DFT-HSE06 predicts that a sodium-for-barium substitution in rhombohedral Ba3O9W2 (R-3c, No. 167) (1/6 substitution) has an a of 10.16 Å, a c-axis length of 14.31 Å and a per-atom volume change ΔV/V0 of 1.720 %. DFT-r2SCAN gives Co4AgSe8 (F-43m) an a of 10.07 Å, a ρ_calc of 6.338 g/cc, a mean NN distance of 2.381 Å and a minimum interatomic distance of 2.365 Å. DFT-r2SCAN predicts that orthorhombic Cd4Hg2S3Se3 (Pmm2, No. 25) has an a of 4.267 Å, a lattice constant b of 4.268 Å and a c-axis length of 17.98 Å. DFT-r2SCAN predicts that monoclinic AlC3MoTa2 (Cm, No. 8) has an a of 5.366 Å, a lattice constant b of 3.098 Å, a c-axis length of 9.933 Å, a ρ_calc of 10.65 g/cc, a mean NN distance of 2.130 Å and a mean Ta–neighbor distance (3 nearest neighbors) of 2.186 Å. DFT-r2SCAN gives Nb substituting for In in In (I4/mmm) (1 in 32) (remark: doubtful: the k-mesh, or the interpolation on it, may be too coarse) an a of 3.210 Å and a c-axis length of 4.953 Å. DFT-r2SCAN predicts that CaMg8Rh4 (I4/mmm) has an a of 9.115 Å and a c-axis length of 5.774 Å. DFT-r2SCAN gives ScCu4In3O8 (P2/m) an a of 5.699 Å, a lattice constant b of 3.283 Å and a c-axis length of 11.50 Å. DFT-r2SCAN predicts that ThCoSb (F-43m) has an a of 6.500 Å. DFT-r2SCAN gives a germanium-for-niobium substitution in ferroelectric LiNbO3 (1/8 substitution) an a of 5.111 Å, a c-axis length of 13.78 Å, a ⟨dNN⟩ (dopant site, 6-fold coordination) of 1.914 Å and a per-atom volume change ΔV/V0 of -1.787 %. DFT-r2SCAN gives a lithium-for-cadmium substitution in monoclinic CdTe5Zn4 (Cm, No. 8) (1/5 substitution) an a of 14.50 Å, a lattice constant b of 4.361 Å, a c-axis length of 10.71 Å, a ⟨dNN⟩ (dopant site, 4-fold coordination) of 2.705 Å and a per-atom volume change ΔV/V0 of -0.820 %. DFT-r2SCAN gives hexagonal Al3Ni2Sc (P63/mmc, No. 194) an a of 4.038 Å and a c-axis length of 12.50 Å. DFT-r2SCAN gives a nitrogen-for-oxygen substitution in trigonal BaBiO6Pt (P312, No. 149) (1/18 substitution) an a of 5.473 Å, a c-axis length of 5.763 Å, a ⟨dNN⟩ (dopant site, 2-fold coordination) of 2.058 Å and a per-atom volume change ΔV/V0 of 0.427 %. DFT-PBEsol gives CuCoCl3I (P1) (remark: doubtful) an a of 5.578 Å and a lattice constant b of 5.795 Å. DFT-r2SCAN predicts that trigonal Pb2Se2SnTe (P3m1, No. 156) has an a of 4.412 Å and a c-axis length of 10.86 Å. DFT-r2SCAN gives a zinc-for-nickel substitution in MgCu2-type Ni2Sc (25% Zn doping) an a of 6.967 Å, a ⟨dNN⟩ (dopant site, 6-fold coordination) of 2.430 Å and a per-atom volume change ΔV/V0 of 5.206 %. DFT-r2SCAN predicts that Tl substituting for In (site 2 of 4) in RhIn5 (Pmma) (1 in 20) has an a of 8.908 Å, a lattice constant b of 4.167 Å, a c-axis length of 7.372 Å, a mean distance between the dopant and the closest atom of 2.839 Å and a per-atom volume change ΔV/V0 of 0.533 %. DFT-r2SCAN gives tetragonal AuIn4Pd5 (P4/mmm, No. 123) an a of 3.292 Å and a c-axis length of 15.84 Å. DFT-r2SCAN gives N substituting for O (site 2 of 3) in Ag6Mo2O7F3Cl (P3m1) (1 in 14) an a of 7.305 Å, a c-axis length of 5.955 Å, a mean distance between the dopant and the closest atom of 1.783 Å and a per-atom volume change ΔV/V0 of -1.324 %. DFT-r2SCAN gives monoclinic Ti (C2/m, No. 12) an a of 5.071 Å, a lattice constant b of 2.926 Å and a c-axis length of 7.218 Å. DFT-r2SCAN gives a fluorine-for-nitrogen substitution in trigonal CNNbTa (P3m1, No. 156) (25% F doping) an a of 2.999 Å, a c-axis length of 5.828 Å, a ⟨dNN⟩ (dopant site, 6-fold coordination) of 2.340 Å and a per-atom volume change ΔV/V0 of 1.699 %. DFT-PBEsol gives FeCo4Cu3 (Pmmm) an a of 3.494 Å, a lattice constant b of 3.578 Å, a c-axis length of 6.945 Å, a ρ_calc of 9.221 g/cc, a mean NN distance of 2.459 Å and a mean Fe–neighbor distance (12 nearest neighbors) of 2.484 Å. DFT-r2SCAN predicts that In substituting for Ga (4-fold site) in Sr2Au4Ga3Ge (C222) (1 in 9) has an a of 6.433 Å, a lattice constant b of 6.431 Å, a c-axis length of 10.51 Å, a ⟨dNN⟩ (dopant site, 4-fold coordination) of 2.783 Å and a per-atom volume change ΔV/V0 of 1.258 %. DFT-PBEsol predicts that a bismuth-for-indium substitution in orthorhombic InS (12.5% Bi doping) has an a of 3.953 Å, a lattice constant b of 11.58 Å, a c-axis length of 3.931 Å, a ⟨dNN⟩ (dopant site, 4-fold coordination) of 2.805 Å and a per-atom volume change ΔV/V0 of -2.444 %. DFT-r2SCAN gives rhombohedral CGaZr2 (R3m, No. 160) an a of 3.317 Å and a c-axis length of 21.46 Å.